{"compound": "Li2V7Si4S16", "space_group": "Pm", "method": "r2SCAN+rVV10", "remark": "the magnetic order is undecided", "net magnetization [Bohr magnetons per atom]": 0.10}
{"compound": "Sc4Zr2Nb4GeC8", "space_group": "P2/m", "method": "DFT (r2SCAN)", "cell volume per atom [Å3/atom]": 13.4}